First-principles data

formula  symmetry  functional  mean electron effective mass [electron masses]
Mg₂PH  R3̄m  TM  0.42